Calculated properties

[r2SCAN meta-GGA] BaCa₂Mg in C2/m, no. 12, Y_Ba defect, 1 in 8: substitution energy = 0.2 eV
[r2SCAN+D3(BJ)] fergusonite lutetium orthoniobate in C2/c, no. 15, Sr_Lu defect, 1 in 4: substitution energy = 4.7 eV
[r2SCAN+SOC] YIn₇ in Fm3̄m, no. 225, Cd_In defect (next to 10 In and 2 Y), 1 in 28: substitution energy = 0.1 eV
[MACE-MPA-0 (machine-learned potential)] Ru₃CoNi₂Al₆ in Amm2, no. 38, Au_Ru defect (next to 8 Al, 2 Co, 1 Ni and 3 Ru), 1 in 6: substitution energy = 0.7 eV
[r2SCAN+rVV10] Mg₂VRh₅B₂ in P4/mbm, no. 127, Ta_V defect, 1 in 4: substitution energy = -0.2 eV
[HSE06 hybrid DFT] TiNi₂ZnAl₄ in I4/mmm, no. 139, substitutional vanadium on the titanium site, 1 in 4 (remark: doubtful: it includes the strain energy of another functional's geometry): substitution energy = 0.4 eV
[DFT-LDA] SbTe in P-3m1, As substituting for Sb (site 1 of 3), 1 in 24 (remark: doubtful: it includes the strain energy of another functional's geometry): substitution energy = 0.4 eV
[HSE06 hybrid DFT] Sc₁₀Ga₃As₃ in P6̄2m, no. 189, Ge_Ga defect, 1 in 6: substitution energy = -0.8 eV
[optB86b-vdW] Sn₂GeSi in P6̄m2, no. 187, Sb_Si defect, 1 in 8 (remark: doubtful: it includes the strain energy of another functional's geometry): substitution energy = 0.3 eV
[DFT (PBEsol)] Ba₂OsInO₆ in Fm3̄m, no. 225, Sr_Ba defect, 1 in 8 (remark: not the ground state): substitution energy = 0.2 eV
[DFT (PBEsol)] TaVO₅ in Pnma, no. 62, H_O defect (site 1 of 4), 1 in 20: substitution energy = 4.2 eV
[SevenNet-l3i5 (machine-learned potential)] tetragonal Pt₃Al in P4/mbm, no. 127, Si_Pt defect (site 3 of 3), 1 in 24: substitution energy = -0.4 eV